Within transition-state theory on rev-vdW-DF2//r2SCAN+rVV10, tetraisopropoxohafnium adsorbed on a full inhibitor layer of (dimethylamino)trimethylsilane (bound by SiMe3(NMe2) → SiC5H14N* + ½ H2; 1.9 per nm²), less one molecule per cell, on Ru (0001), bare (supercell area 1.57 nm², p<sub>gas</sub> = 10 Pa) (remark: not checked against measurements; with estimated vibrations) is found to have a log10 of the equilibrium fractional coverage by the intact molecule at 250 °C, ignoring reactions of -1.4. (cyclopentadienyl)tris(dimethylamido)hafnium adsorbed on amorphous SiO<sub>2</sub> bearing 4.1 fluorine atoms per square nanometer (supercell area 1.45 nm², p<sub>gas</sub> = 10 Pa) was studied in transition-state theory on r2SCAN+rVV10 (remark: not checked against measurements; one patch of a glass that a learned potential made; the slab has a lower form), where its log10 of the equilibrium fractional coverage by the intact molecule at 250 °C, ignoring reactions equals -11.1. Within transition-state theory on r2SCAN+rVV10, 1,3-diisopropylimidazol-2-ylidene adsorbed on a-Al<sub>2</sub>O<sub>3</sub> with an OH site density of 7.2 sites/nm² (supercell area 2.22 nm², p<sub>gas</sub> = 10 Pa) (remark: not checked against measurements; one patch of a glass that a learned potential made; the slab has a lower form) is found to have a log10 of the equilibrium fractional coverage by the intact molecule at 250 °C, ignoring reactions of 0.0. Within transition-state theory on optB88-vdW//r2SCAN+rVV10, tricarbonyl(trimethylenemethane)ruthenium adsorbed on a full inhibitor layer of dichlorodimethylsilane (bound by SiMe2Cl2 + H* → SiC2H6Cl* + HCl; 2.6 per nm²) on amorphous Si<sub>3</sub>N<sub>4</sub> with surface densities of 4.3 NH<sub>2</sub> and 4.3 NH per nm² (supercell area 1.16 nm², p<sub>gas</sub> = 10 Pa) (remark: not checked against measurements; one patch of a glass that a learned potential made; the slab has a lower form; with estimated vibrations) is found to have a log10 of the equilibrium fractional coverage by the intact molecule at 250 °C, ignoring reactions of -7.5. (cyclopentadienyl)tris(dimethylamido)hafnium adsorbed on a full inhibitor layer of HCOOH (bound by HCOOH → CHO2* + ½ H2; 7.4 per nm²), less one molecule per cell, on W (110), bare (supercell area 1.48 nm², p<sub>gas</sub> = 10 Pa) was studied in transition-state theory on optB88-vdW//r2SCAN+rVV10 (remark: not checked against measurements; with estimated vibrations), where its log10 of the equilibrium fractional coverage by the intact molecule at 250 °C, ignoring reactions equals -4.8. RuO4 adsorbed on a full inhibitor layer of pyrrole (bound by pyrrole → C4H4N* + ½ H2; 4.0 per nm²), less one molecule per cell, on bare Cu(111) (1.48 nm² cell, gas at 10 Pa) was studied in transition-state theory on optB88-vdW//r2SCAN+rVV10 (remark: not checked against measurements; with estimated vibrations), where its log10 of the equilibrium fractional coverage by the intact molecule at 250 °C, ignoring reactions equals 0.0. TiCl4 adsorbed on Mo (110), bare (supercell area 1.12 nm², p<sub>gas</sub> = 10 Pa) was studied in transition-state theory on optB88-vdW//r2SCAN+rVV10 (remark: not checked against measurements; the adsorbed molecule has a nearly broken bond), where its log10 of the equilibrium fractional coverage by the intact molecule at 250 °C, ignoring reactions equals 0.0. Within transition-state theory on r2SCAN+rVV10, MoF6 adsorbed on TiN(111) slab with F adatoms filling all the positions that would continue the N sublattice (supercell area 0.93 nm², p<sub>gas</sub> = 10 Pa) (remark: not checked against measurements; includes a rearrangement of the surface) is found to have a log10 of the equilibrium fractional coverage by the intact molecule at 250 °C, ignoring reactions of 0.0.